With HSE06, we obtain for the W-Mo-Ru-Pt compound WMoRuPt (Pmmm, no. 47) a density of states within about 0.4 eV of the Fermi energy of 0.436 states/eV per atom.
Calculations on the Cu-Ga-Al compound CuGaAl (P4/nmm, no. 129) with AM05 yield a density of states within about 0.2 eV of the Fermi energy of 0.281 states/eV per atom.
With PBEsol, we obtain for the Ba-Sr-Zn compound Ba₂SrZn (P4mm, no. 99) (remark: without LO-TO splitting) a top zone-centre optical mode of 110 cm^-1.
Calculations on the (0001) surface of Ta3Mo4 (R-3m) (6.5 Å film) with HSE06 (remark: doubtful: it includes the strain energy of another functional's geometry) yield a surface energy per unit area of 3.9 J/m2.
With vdW-DF2, we obtain for molybdenum nitride (Mo₂N₃) (Cm, no. 8) (remark: doubtful: it includes the strain energy of another functional's geometry) a heat of formation of -0.3 eV/atom.
Calculations on magnesium silver indium sulfide (Mg₂AgInS₄) (Cm, no. 8) with PBEsol yield a heat of formation of -0.9 eV/atom.
Calculations on the (100) surface of SrPtGe3 (I4mm) (9.0 Å film) with rVV10 (remark: doubtful: it includes the strain energy of another functional's geometry) yield a surface energy per unit area of 0.8 J/m2.
With PBEsol, we obtain for a neutral phosphorus monovacancy (next to 4 Ga) in Ga₃AlP₃As (Pm, no. 6) (32-atom cell, chemical potentials of the pure elements) an E_form of 3.2 eV.
With r2SCAN+rVV10, we obtain for a hafnium-for-zirconium substitution (site 1 of 3) in zirconium silicide (Zr₁₀Si₇) (P3̄1m, no. 162) (1 in every 30 substituted) a density of states within about 0.4 eV of the Fermi energy of 0.560 states/eV per atom.
With HSE06, we obtain for an antimony-for-silicon substitution (next to 1 Mo, 5 Si and 4 W) in tantalum tungsten molybdenum silicide (TaW₂Mo₂Si₁₀) (I4/mmm, no. 139) (5% Sb-doped) a density of states within about 0.4 eV of the Fermi energy of 0.116 states/eV per atom.
With PBEsol, we obtain for a platinum-for-iridium substitution in Ir-Ni compound IrNi₂ (I4/mmm, no. 139) (5.88% Pt-doped) an a-axis length of 2.617 Å, a unit-cell parameter c of 10.27 Å, an average of the 12 shortest interatomic distances from the doping site of 2.590 Å and a volume change per atom of 0.102 %.
Calculations on Nb substituting for Ge in rutile GeO2 (P42/mnm) (1 in 16) with r²SCAN yield an a-axis length of 4.427 Å, a unit-cell parameter c of 2.901 Å, an average of the 6 shortest interatomic distances from the doping site of 2.007 Å and a volume change per atom of 1.832 %.
Calculations on the Ti-Mo-Co compound Ti₆MoCo₅ (C2/m, no. 12) with PBEsol yield a density of states within about 0.4 eV of the Fermi energy of 0.948 states/eV per atom.
With GAM, we obtain for the (112̄0) facet of YScCTe (P6₃mc, no. 186) (thickness t = 3.7 Å) an ionization energy of 4.2 eV.
Calculations on CuAl2Se3I (Cm) with HSE06 yield a heat of formation of -0.8 eV/atom.
Calculations on a neutral Ti vacancy in MgTiPd (P4/nmm) (54-atom cell, from the pure elements) with AM05 (remark: doubtful: it includes the strain energy of another functional's geometry) yield an E_form of 3.5 eV.
With HSE06, we obtain for neutral tin on the antimony site in a sheet of SnBiSbTe₄ (28-atom simulation cell) (remark: doubtful: the k-mesh, or the interpolation on it, may be too coarse) a calculated energy gap between occupied and unoccupied states of 0.042 eV.
Calculations on the (110) facet of strontium ruthenium hydride (Sr₂RuH₆) (Fm3̄m, no. 225) (thickness t = 10.6 Å) with LDA (remark: doubtful: it includes the strain energy of another functional's geometry) yield a surface energy per unit area of 0.8 J/m2.
With MACE-MPA-0 (machine-learned potential), we obtain for Cd substituting for Mg (site 2 of 3) in SrMg9Y2 (C2/m) (1 in 27) an energy of substitution of -0.4 eV.
With PBEsol, we obtain for the (110) facet of Sr-Ca-Zn compound Sr₄CaZn (P4/mmm, no. 123) (thickness t = 11.1 Å) a surface energy per unit area of 0.5 J/m2.
With r²SCAN, we obtain for the Ru-Rh-Ni compound RuRh₄Ni (Pm, no. 6) a density of states within about 0.4 eV of the Fermi energy of 1.398 states/eV per atom, a spin polarization around the Fermi energy of -1.44 % and a largest atomic spin magnetic moment of 0.672 Bohr magnetons.
With r²SCAN, we obtain for a strontium-for-lanthanum substitution in low-temperature orthorhombic lanthanum cuprate (1 in every 8 substituted) (remark: doubtful: a missing or small moment may come from starting with too little spin, or none) a density of states within about 0.4 eV of the Fermi energy of 0.150 states/eV per atom.
Calculations on Al₂GaB₃N₆ (P31m, no. 157) with PET-OMat-S (machine-learned potential) yield a polycrystalline P-wave velocity of 10.23 km s⁻¹, a S-wave velocity of the polycrystalline material of 5.756 km s⁻¹ and a θ_D from elastic constants of 934.2 K.
Calculations on the Sr-La-Ag compound SrLa₂Ag (P4mm, no. 99) with r²SCAN (remark: doubtful) yield a Fermi-surface average of v_F of 2.430 10⁵ m/s.
Calculations on AlGaGeO₅ (Cmc2₁, no. 36) with LAK yield a calculated band gap of 4.5 eV.
With r²SCAN, we obtain for the (001) facet of cesium thallium niobium telluride (CsTl₂NbTe₄) (I4̄2m, no. 121) (thickness t = 9.0 Å) an ionization energy of 5.5 eV.
Calculations on the (100) facet of La-Ir-Sn compound LaIrSn₃ (I4mm, no. 107) (thickness t = 9.5 Å) with HSE06 (remark: doubtful) yield a density of states within about 0.2 eV of the Fermi energy of 0.388 states/eV per atom.
With r²SCAN, we obtain for the Fe-Al compound Fe₂Al (P3̄m1, no. 164) a lowest Γ-point phonon frequency excluding acoustic modes (imaginary reported as negative) of 173.1 cm^-1.
Calculations on the (112̄0) facet of Fe-Co-Pd compound FeCo₃Pd₂ (P3m1, no. 156) (thickness t = 7.8 Å) with HSE06 yield an E_vac − E_F of 4.2 eV.
Calculations on a selenium-for-zinc substitution in chalcopyrite zinc germanium arsenide (I4̄2d, no. 122) (1 in every 16 substituted) with PBEsol yield an energy of substitution of 2.2 eV.
With r2SCAN-L, we obtain for NbW3Ni4Ge4 (Pm) a density of states within about 0.4 eV of the Fermi energy of 0.463 states/eV per atom.
Calculations on barium gold germanide (Ba₂Au₃Ge) (Pmm2, no. 25) with r²SCAN yield an a-axis length of 4.418 Å, a lattice constant b of 4.707 Å and a unit-cell parameter c of 8.121 Å.